First-principles data

When TaI adsorbed on Al-terminated Al3Ta(110) is calculated with rev-vdW-DF2, the nearest-neighbor distance from adsorbate Ta to surface Ta is 2.58 Å, the shortest adsorbate-to-substrate Ta–Al bond distance is 2.70 Å and the Ta-I bond length of the adsorbed species is 2.72 Å.